| Compound | System | Method | Remark | Result |
|---|---|---|---|---|
| bare cubic TaN(100), distorted | N atom (bonded to 2 C and Sn, and to Ta of the surface; one of 2 alike) of intact adsorbed Sn(NMe2)4, coverage 0.65 per nm² | r2SCAN ΔSCF on r2SCAN+rVV10 geometries | not checked against measurements; the thin slab distorts; the surface is metastable, as it has a lower form; the slab is probably too thin, so it may be 0.4 eV off; at best metastable, as a reacted form is lower | vacuum-referenced N 1s binding-energy shift (using the adsorbate-free surface work function) relative to N bonded to 2 C and Sn in gaseous Sn(NMe2)4 -0.56 eV; initial-state ΔBE of N 1s (reference: N bonded to 2 C and Sn in Sn(NMe2)4 vapor, work function of the adsorbate-free surface added) 1.61 eV; final-state (screening) part of the N 1s shift (relative to N bonded to 2 C and Sn in gaseous Sn(NMe2)4, after adding the adsorbate-free surface's work function) -2.17 eV |
| NH2/NH-terminated β-Si3N4(0001) with 6.0 NH2 nm⁻² and 6.0 NH nm⁻² | N atom (in BClH3N2; bonded to 2 H and N; donating an H bond to N) of the adsorbed product of the step N-BCl2* + N2H4 → N-BCl(NHNH2)* + HCl (earlier: BCl3 binds at N-H and loses Cl as HCl), coverage 0.67 per nm² | PBEsol ΔSCF on r2SCAN+rVV10 geometries | not checked against measurements; the product may have lower forms | ΔE_B(N 1s) relative to N coordinated by 2 H and one N in N2H4 gas -2.53 eV |
| Si(100)-(2×1), with one H on each dimer atom | N atom (in a molecule with no bond to the surface; bonded to 2 C and Ta; N-C 1.44 to 1.45 Å, N-Ta 2.04 Å; one of 4 alike) of intact adsorbed Ta(NMe2)5, coverage 0.85 per nm² | r2SCAN ΔSCF on r2SCAN+rVV10 geometries | not checked against measurements | N 1s binding energy shift with respect to N bonded to 2 C and Ta in gaseous pentakis(dimethylamido)tantalum, average of 4 such atoms -0.83 eV; initial-state part of the N 1s shift relative to N bonded to 2 C and Ta in gaseous Ta(NMe2)5, a mean over 4 such atoms 0.23 eV; screening part of the nitrogen 1s chemical shift, ref. N bound to 2 C and Ta in gaseous PDMAT, averaged over 4 such atoms -1.06 eV |
| hydroxylated β-Ga2O3(010), with 5.8 terminal OH and 5.8 bridging OH per nm² | N atom (in C6H18N3Ti; bonded to 2 C and Ti; one of 2 alike) of the adsorbed product of the step O-H* + Ti(NMe2)4 → O-Ti(NMe2)3* + HNMe2, coverage 0.73 per nm² | r2SCAN ΔSCF on r2SCAN+rVV10 geometries | not checked against measurements; the product may have lower forms | N 1s BE shift (ref. N bonded to 2 C and Ti in TDMAT gas) -0.16 eV; initial-state part of the N 1s shift (relative to N bonded to 2 C and Ti in gaseous Ti(NMe2)4) 0.80 eV; final-state (screening) part of the N 1s shift (relative to N bonded to 2 C and Ti in gaseous Ti(NMe2)4) -0.96 eV |
| clean (111) surface of copper | N atom (bonded to O and Co, and to 2 Cu of the surface) of intact adsorbed Co(CO)3(NO), coverage 1.14 per nm² | r2SCAN ΔSCF on r2SCAN+rVV10 geometries | not checked against measurements | N 1s BE shift (adsorbate-free surface WF added, ref. N bound to O and Co in Co(CO)3(NO) gas) -5.28 eV; initial-state part of the N 1s shift (relative to N bonded to O and Co in gaseous Co(CO)3(NO), after adding the adsorbate-free surface's work function) -1.55 eV; final-state (screening) part of the N 1s shift (relative to N bonded to O and Co in gaseous Co(CO)3(NO), after adding the adsorbate-free surface's work function) -3.73 eV |
| Ru(0001), with a quarter layer of O in hcp hollows (2×2) | N atom (in C4H11NSi; bonded to 2 C and Si, and to Ru of the surface) of reacted SiH3(NEt2) (split into C4H11NSi (on O and Ru) and 2 × H (on Ru)), coverage 0.99 per nm² | PBEsol ΔSCF on r2SCAN+rVV10 geometries | not checked against measurements; other products may be lower | core-level N 1s binding-energy shift (relative to N bonded to 2 C and Si in gaseous SiH3(NEt2), after adding the adsorbate-free surface's work function) -0.11 eV |
| GaN(10-10) with one OH adsorbed at each top-layer Ga site and one H at each top-layer N site | N atom (in C8H25HfN4; bonded to H, 2 C and Hf) of reacted Hf(NMe2)4 (split into C6H18HfN3 (on O) and C2H7N (with H from the slab, with no bond to the surface)), coverage 1.01 per nm² | r2SCAN ΔSCF on r2SCAN+rVV10 geometries | not checked against measurements; other products may be lower | shift of the nitrogen 1s binding energy from that of nitrogen bonded to 2 C and one Hf in tetrakis(dimethylamino)hafnium vapour 1.50 eV; nitrogen 1s chemical shift (initial-state part, relative to nitrogen bonded to 2 C and Hf in TDMAH vapour) 1.89 eV; core-hole screening contribution to the N 1s core-level shift with respect to N bound to 2 C and Hf in gas-phase TDMAH -0.39 eV |
| hydroxyl-covered monoclinic ZrO2(-111) with a bridging OH density of 4.5 × 10¹⁴ cm⁻² | N atom (in C4H12HfN2; bonded to 2 C and Hf; accepting an H bond from O) of the adsorbed product of the step O-H* + O-Hf(NMe2)3* → (O)2Hf(NMe2)2* + HNMe2 (earlier: Hf(NMe2)4 binds at O-H and loses NMe2 as HNMe2), coverage 0.75 per nm² | HSE06 ΔSCF on r2SCAN+rVV10 geometries | not checked against measurements; the product may have lower forms | shift of the nitrogen 1s binding energy from that of nitrogen bonded to 2 C and one Hf in tetrakis(dimethylamino)hafnium vapour -0.63 eV |
| Si3N4/GaN (polar faces) | N atom (bonded to 4 Si at 1.85 to 2.07 Å; 3.2 Å from the defect's centre; 5.5 Å into the amorphous Si3N4 from the interface at the N face (000-1) of GaN) at an N vacancy (charge +3; 3.7 Å into the amorphous Si3N4 from the interface at the Ga face (0001) of GaN) in a stack | PBEsol ΔSCF on HSE06 geometries | atoms' shifts narrowly missed their lab check; one small model of the interface; includes a wider rearrangement of the stack; a bond of the stack has broken; a lower structure may be missing; includes this model's interface dipole | N 1s XPS chemical shift relative to the average binding energy inside defect-free GaN 2.14 eV; initial-state contribution to the N 1s core-level shift relative to the mean line position inside defect-free GaN 1.78 eV; final-state contribution to the N 1s binding-energy shift relative to the mean line inside defect-free GaN 0.36 eV |
| hydroxylated anatase TiO2 (001) facet with 4.7 singly coordinated OH groups per nm² | N atom (in C11H24N3Zr; bonded to 2 C and Zr; N-C 1.44 to 1.45 Å, N-Zr 2.11 Å) of reacted ZrCp(NMe2)3 (turned into C11H24N3Zr (with H from the slab, on O)), coverage 0.78 per nm² | PBEsol ΔSCF on r2SCAN+rVV10 geometries | not checked against measurements; the real surface's full reconstruction is left out; other products may be lower | N 1s core-level binding-energy shift relative to N bonded to 2 C and Zr in gaseous ZrCp(NMe2)3, averaged over 3 such atoms -0.37 eV |
| (010)-oriented monoclinic ZrO2 between two (001)-oriented TiN electrodes with O added at an areal density of 5.5 nm⁻² | N atom (bonded to 1 C at 1.32 Å and 5 Ti at 2.26 to 2.46 Å; bonded to the added C; in the electrode's outer plane) at interstitial C (1.3 Å outside the electrode's outer plane) in a stack | r2SCAN ΔSCF | atoms' shifts narrowly missed their lab check; one small model of the interface | N 1s CLS vs. the same atom with the defect absent 1.78 eV |
| clean InAs(110) surface | N atom (in C2H6N; bonded to 2 C, and to In of the surface) of the adsorbed product of the step SiMe3(NMe2) → SiMe3* + NMe2*, coverage 0.64 per nm² | r2SCAN ΔSCF on r2SCAN+rVV10 geometries | not checked against measurements; the product may have lower forms | XPS chemical shift of N 1s with respect to N bonded to 2 C and one Si in gaseous (dimethylamino)trimethylsilane -2.18 eV; initial-state term of the nitrogen 1s core-level shift (CLS), taking nitrogen bonded to 2 C and Si in an isolated (CH₃)₃SiN(CH₃)₂ molecule as zero 0.16 eV; N 1s final-state shift relative to N bonded to 2 C and Si in gas-phase DMATMS -2.34 eV |